At the DFT (r2SCAN) level, hexagonal La$_2$Mn$_3$Cu$_9$As$_7$ (P-6) shows a Mn-site V$_{zz}$ of -1.40 ×10²¹ V/m², a η of the EFG at Mn of 0.27, a size of the Mn NMR quadrupolar coupling C$_Q$ of 11.1 MHz and a highest pure quadrupole resonance frequency of manganese of 3.30 MHz.
According to r2SCAN shifted to the HSE06 gap, BaZn(BO3)F (P-6) has a n(E ⊥ c) at 589 nm of 1.70 and a refractive index n$_c$ at 589 nm of 1.67.
According to r2SCAN+rVV10 shifted to the HSE06 gap, orthorhombic Ag$_3$TaTe$_2$Se$_2$ (Cmm2) has a calculated absorption threshold measured from the band-gap energy of 0.54 eV, a direct absorption onset at α = 10 μm⁻¹ of 2.82 eV, an optical absorption coefficient for vertical transitions at a wavelength of 589 nm of 0.00 per μm and an ideal solar cell efficiency η (thickness L = 0.5 μm, direct absorption) of 9.2 %.
According to DFT (r2SCAN), Ca2ScRh5Si2 (P4/mbm) has a size of the Sc NMR quadrupolar coupling C$_Q$ of 1.99 MHz, a highest pure quadrupole resonance frequency of scandium of 0.427 MHz, a Si-site V$_{zz}$ of 0.79 ×10²¹ V/m² and a η of the EFG at Si of 0.78.
According to DFT (r2SCAN), cubic Ti$_2$VW (F-43m) has an unscreened Drude plasma energy of 5.80 eV, a first (lowest) plasmon energy of 10.19 eV, a LSPR quality factor −ε′/ε″ (λ = 633 nm) of 0.05, a solar absorptance at zero transmittance of 40 %, a VLT (10 nm film) of 24 % and a mean ε2 over 800–2500 nm (interband only, no Drude term) of 28.
According to DFT (r2SCAN), tetragonal Sc$_5$As$_4$Se (I4/m) has an elastic stiffness constant C$_{11}$ of 193 GPa, an elastic stiffness constant C$_{12}$ of 46.2 GPa, an elastic stiffness constant C$_{13}$ of 34.0 GPa, an elastic stiffness constant C$_{33}$ of 210 GPa, an elastic stiffness constant C$_{44}$ of 51.1 GPa and an elastic stiffness constant C$_{66}$ of 63.6 GPa.
At the r2SCAN with spin–orbit coupling level, Sr4Nb3O10(PO4) (P1) shows an electronic band gap at the r2SCAN+SOC level of 2.50 eV.
According to DFT (r2SCAN), orthorhombic Li$_2$ZnN$_2$H$_2$ (Pbcn) has a m$_h$* along c of 0.51 m₀, an a-axis hole effective mass of 1.5 m₀ and a hole effective mass along b of 1.8 m₀.
According to DFT (r2SCAN), calcite-type SrCO$_3$ (R-3c) has a Bader volume averaged over Sr sites of 17.5 Å3, a Bader volume averaged over C sites of 3.5 Å3 and a Bader volume averaged over O sites of 17.0 Å3.
At the DFT (r2SCAN) level, trigonal CaMgAu$_2$Al$_2$ (P-3m1) shows an average partial charge on calcium by Bader partitioning of 1.44 e, an average partial charge on magnesium by Bader partitioning of 1.60 e, an average partial charge on gold by Bader partitioning of -2.80 e and an average partial charge on aluminum by Bader partitioning of 1.28 e.
At the DFT (r2SCAN) level, YPd8 (I4/mmm) shows an elastic stiffness constant C$_{11}$ of 243 GPa, an elastic stiffness constant C$_{12}$ of 92.7 GPa, an elastic stiffness constant C$_{13}$ of 142 GPa, an elastic stiffness constant C$_{33}$ of 193 GPa, an elastic stiffness constant C$_{44}$ of 73.6 GPa and an elastic stiffness constant C$_{66}$ of 23.5 GPa.
At the r2SCAN shifted to the HSE06 gap level, monoclinic PbCuF$_5$ (C2/c) shows a calculated absorption threshold measured from the band-gap energy of 0.00 eV, a direct absorption onset at α = 10 μm⁻¹ of 1.86 eV, an optical absorption coefficient for vertical transitions at a wavelength of 589 nm of 46 per μm and an ideal solar cell efficiency η (thickness L = 0.5 μm, direct absorption) of 32.1 %.